With PET-OMAD-S (machine-learned potential), we obtain for rhombohedral AuCs₅As₂ (R3̄m) a shear modulus (Hill average) of 6.53 GPa, a Young's modulus (Hill average) of 17.35 GPa, an elastic constant C11 of 29.00 GPa, an elastic constant C12 of 16.16 GPa, an elastic constant C13 of 5.35 GPa and an elastic constant C33 of 38.88 GPa.
With GGA-PBEsol, we obtain for monoclinic HgCdTl₄Se₄ (P2/m) a shear modulus (Hill average) of 6.99 GPa, a Young's modulus (Hill average) of 18.63 GPa, a highest zone-centre vibration of the computed cell of 255.6 cm⁻¹, an energy of mixing from Tl2HgSe2 and Tl2CdSe2 in the Pbam structure of 0.263 meV/atom, a Poisson's ratio (Hill average) of 0.333 and a longitudinal speed of sound in a polycrystal of 1.829 km/s.
With PET-OMAD-S (machine-learned potential), we obtain for HfZr3Pt4Pd8 (I4/mmm) a shear modulus (Hill average) of 93.50 GPa, a Young's modulus (Hill average) of 241.5 GPa, a highest zone-centre vibration of the computed cell of 193.5 cm⁻¹, an energy of mixing from HfPtPd2 and ZrPtPd2 in the P4/mmm structure of -0.383 meV/atom, a Poisson's ratio (Hill average) of 0.291 and a longitudinal speed of sound in a polycrystal of 4.798 km/s.
Calculations on orthorhombic Ga₂AlFe₉ (Immm) with PET-OMat-S (machine-learned potential) yield a shear modulus (Hill average) of 41.88 GPa, a Young's modulus (Hill average) of 111.9 GPa, a highest zone-centre vibration of the computed cell of 359.2 cm⁻¹, an energy of mixing from Fe3Ga and Fe3Al in the Fm-3m structure of -1.126 meV/atom, a Poisson's ratio (Hill average) of 0.337 and a longitudinal speed of sound in a polycrystal of 4.662 km/s.